Simulation summary

DFT-HSE06 predicts that an As-on-Ge substitution ($\mathrm{As_{Ge}}$) (site 6 of 9) in ordered Ge$_{0.5625}$Si$_{0.4375}$ (P3m1) (substituted fraction x = 1/27) (remark: doubtful: it includes the strain energy of another functional's geometry) has a substitution energy E$_{sub}$ of 0.69 eV.

PBEsol+DMFT gives NaCu$_2$H$_2$Se$_2$O$_{10}$ (C2/m) a largest lasting magnetic moment of any d shell in the paramagnetic regime of 0.475 Bohr magnetons and a max. d-shell μ$_{inst}$ of 0.903 Bohr magnetons.

r2SCAN+D3(BJ) gives a sheet of CdI2-type SiS2 (P-3m1) (3 layers) an IP of 6.73 eV.

HSE12 predicts that BaTeSe$_2$ (001) (C2/c) (10.8 Å thick film) has an IP of 5.53 eV.

PBEsol+D3(BJ) gives a 2D sheet of Mg$_2$Al$_2$Se$_3$Te$_2$ (P$\bar{3}$m1) (1-layer slab) an electron affinity χ of 3.04 eV.

DFT (LDA) gives a sheet of Mg2VI6 (C2/m) (1 layer) a magnetic moment of 0.33 μB per atom.

DFT-HSE06 predicts that Hf$_5$CN$_4$ (I4/mmm) (remark: doubtful) has a density of states within about 0.4 eV of the Fermi energy of 0.216 states/eV per atom.

DFT-HSE06 gives Se substituting for Te (10-fold site) in La2STe2 (Cmc21) (1 in 12) a unit cell dimension a of 4.530 Å, a cell length b of 17.82 Å, a lattice parameter c of 8.170 Å, an average distance from the impurity site to the 10 nearest atoms of 3.445 Å and a volume change per atom of -1.120 %.